Calculated properties

Q: What does PBEsol ΔSCF on r2SCAN+rVV10 geometries give for a surface Ru atom (bonded to O and 9 Ru; 1.1 Å below the surface's top heavy atom; one of 12 alike) of Ru(0001), with a quarter layer of O in hcp hollows (2×2)?
A: The core-level Ru 3d5/2 binding energy (from the Fermi level, calibrated to one measured line) is 280.07 eV and the core-level Ru 3d5/2 binding-energy shift (relative to the substrate's own line) is 0.08 eV.